Simulation summary

ordered AlSi0.5Ge0.5O3 (space group No. 157)
functional: DFT (LDA)
electron band mass: 0.47 m₀

Li3VO4 (lithium orthovanadate) (space group No. 13)
functional: DFT-PBEsol
electron band mass: 3.27 m₀

VPO5 (vanadium oxyphosphate) (space group No. 129), freestanding sheet, 1 monolayer
functional: rVV10
electron band mass: 2.11 m₀

Mg5STe4 (space group I-4m2)
functional: DFT-r2SCAN
electron band mass: 0.27 m₀

Hg3InGa2Te3I3 (space group No. 157)
functional: SCAN+rVV10
electron band mass: 0.12 m₀

ordered SrIn0.5Ga1.5O4 (space group No. 166)
functional: DFT-PBEsol
electron band mass: 0.28 m₀

SnPtSe4 (space group C2/m), sheet, 3 layers
functional: rev-vdW-DF2
electron band mass: 0.43 m₀

In2SiS3 (space group P-1), sheet, 2 layers
functional: HISS
electron band mass: 0.82 m₀

CdHgZn2Se4 (space group Pm)
functional: PBEsol+D3(BJ)
electron band mass: 0.05 m₀

LiCuIn4P2S4 (space group Pmn21)
functional: DFT-PBEsol
remark: doubtful: the gap is so narrow that the bands may be inverted
electron band mass: 0.07 m₀

Sc2Ge2Se5 (space group Cm)
functional: DFT (LDA)
remark: doubtful
electron band mass: 0.84 m₀

Sn4GeS5Se5 (space group Cm)
functional: HISS+SOC
electron band mass: 0.45 m₀

SrCa4S5 (space group C2/m)
functional: DFT-r2SCAN
remark: doubtful
electron band mass: 0.42 m₀

Ca2OCl2 (space group No. 164)
functional: PBEsol+D3
electron band mass: 0.76 m₀

CaMgSn2P4O16 (space group No. 12)
functional: AK13
electron band mass: 0.99 m₀

SnGe2Se2Te (space group Cmc21)
functional: DFT (LDA)
electron band mass: 0.27 m₀